{"compound": "the reaction Zn(C2H5)2F* → Zn(C2H5)F* + C2H5* on Mo(110)", "method": "harmonic transition-state theory on rev-vdW-DF2", "remark": "this method missed its lab check on barriers; only an estimate, as no saddle converged", "common logarithm of the rate constant of the back reaction in s⁻¹ per site, at 300 °C and unit coverages": 6.7}
{"compound": "decomposition of the BN adsorbate to B and N adatoms on silicon-terminated tetragonal MoSi2(112)", "method": "harmonic transition-state theory on r2SCAN+rVV10//rev-vdW-DF2", "remark": "the same calculation in rev-vdW-DF2 missed its lab check on barriers; the surface itself rearranges; an adsorbed atom has sunk below the surface", "common logarithm of the rate constant of the back reaction in s⁻¹ per site, at 300 °C and unit coverages": -1.1}
{"compound": "formation of 2 H* from surface-bound H2 on the (10-15) facet of Ru with 2.4 Cp rings per nm² already adsorbed", "system": "cell cross-section 1.69 nm^2", "method": "harmonic transition-state theory on r2SCAN+rVV10//rev-vdW-DF2", "remark": "the same calculation in rev-vdW-DF2 missed its lab check on clean surfaces' barriers; the search may have missed a lower arrangement of the layer", "common logarithm of the rate constant of the back reaction in s⁻¹ per site, at 300 °C and unit coverages": 7.2, "log₁₀ of the reaction probability per gas-surface collision at 300 °C, without blocking by the layer": 0.0}
{"compound": "reaction MoCp2(NH)* + H* → MoCp(NH)* + CpH* on Mo/N-terminated β-Mo2N(001)", "method": "harmonic transition-state theory on RPBE//rev-vdW-DF2", "remark": "a lower path, on which other bonds change too, may exist", "common logarithm of the rate constant of the back reaction in s⁻¹ per site, at 300 °C and unit coverages": -7.6}
{"compound": "*SiBrN(CH3)2 → *N(CH3)2 + *SiBr on the Si-terminated (111) facet of C54-TiSi2", "method": "harmonic transition-state theory on r2SCAN+rVV10//rev-vdW-DF2", "remark": "the same calculation in rev-vdW-DF2 missed its lab check on barriers; a lower minimum than the products' lies just after the saddle", "common logarithm of the rate constant of the back reaction in s⁻¹ per site, at 300 °C and unit coverages": 8.7}
{"compound": "loss of one H from SiH2OC(CH3)(CHC(CH3)(O))* to form SiHOC(CH3)(CHC(CH3)(O))* and H* on iridium (211)", "method": "harmonic transition-state theory on rev-vdW-DF2", "remark": "this method missed its lab check on barriers; the saddle is mainly another motion than the bond's breaking", "common logarithm of the rate constant of the back reaction in s⁻¹ per site, at 300 °C and unit coverages": -0.6}